With LDA+U, we obtain for CrMoO6 (space group Pm) (remark: doubtful: it relaxed to a cell whose proportions differ from the given one's by over 8%) a calculated energy gap of 1.59 eV.
Calculations on InAlPAs (space group Pm) with GGA-PBE yield a calculated energy gap of 1.00 eV.